DFT results

Calculations on ZrCl4 + SiH(CH3)3 → ZrHCl3 + SiCl(CH3)3 (gas-phase ligand exchange) with ωB97X-D3(BJ) yield a newly formed Zr–H bond distance in product 1 of 1.82 Å, a Zr–H Mayer bond order in the first product (new bond) of 0.98, a Hirshfeld stockholder charge on the first product's zirconium atom of 0.64 e, a length of the newly formed Si–Cl bond in the second product of 2.08 Å, a MBO of the newly formed Si–Cl bond in product 2 of 1.09 and a q(Si) (Hirshfeld, second product) of 0.39 e.
With ωB97X-D3(BJ), we obtain for gaseous ZrH2F2 (name: difluorodihydridozirconium) a distance from the zirconium centre to a ligand hydrogen atom of 1.849 Å, a distance from the zirconium centre to a ligand fluorine atom of 1.890 Å, an angle subtended at Zr by two F atoms of 113 °, a smallest fluorine–zirconium–hydrogen angle of 108 °, a largest fluorine–zirconium–hydrogen bond angle of 109 ° and an angle subtended at Zr by two H atoms of 110 °.